According to DFT (PBE), orthorhombic tantalum niobium nitride (Ta5NbN6) (Imm2) has a cell volume per atom of 12 A^3/atom.
At the DFT (PBE) level, tetragonal SnSi3Ge4 (P-4m2) ([001] axis strained uniaxially by -1.6%) shows a strain averaged over the two transverse directions of 0.453 %.
At the DFT-LDA level, cubic NaS (sodium disulfide) (F-43m) (remark: doubtful: it includes the strain energy of another functional's geometry) shows an energy difference ΔE with respect to the P-62m phase of 840.2 meV atom⁻¹.
At the WC level, monoclinic hafnium titanium sulfide (Hf3TiS8) (P2/m) (in the Hf3ZrS8 lattice) shows a hole effective mass mh* harmonically averaged over directions of 0.665 m0.
According to PET-OMAD-S (machine-learned potential), monoclinic tantalum niobium titanium carbide (Ta2Nb2TiC5) (Cm) (remark: without LO-TO splitting) has an ω_max(Γ) of 685 cm-1.
At the r2SCAN meta-GGA level, rhombohedral cobalt nickel silicide (Co2Ni3Si10) (R-3m) shows a DOS within ~0.4 eV of EF of 0.158 states/eV per atom.
According to DFT (PBE), orthorhombic tantalum cobalt gallium germanide (Ta2Co5Ga2Ge3) (Cmcm) has a formation energy from the elements of 0.0 eV/atom.
At the DFT (PBEsol) level, Rb2ZnPtCl6 (P-3m1) (remark: doubtful: a missing or small moment may come from starting with too little spin, or none) shows a DOS within ~0.2 eV of EF of 0.690 states/eV per atom.
At the LAK level, monoclinic SbBN2 (C2/m) (remark: doubtful: it includes the strain energy of another functional's geometry) shows a formation energy from the elements of -0.1 eV/atom.
At the r2SCAN meta-GGA level, monoclinic WHf3Ge3Si5 (P2) shows a mean radius of the first coordination shell around the hafnium site of 2.909 Å.
At the r2SCAN meta-GGA level, monoclinic barium calcium magnesium phosphide (BaCaMg4P4) (P2/m) (under biaxial strain of +2% in the (100) plane) shows a conduction-band effective mass of 0.38 m0.
According to PBE0, tetragonal barium titanium tin oxide (Ba2TiSnO6) (P4/mmm) (pressurized to 6 GPa) has a calculated band gap of 4.1 eV.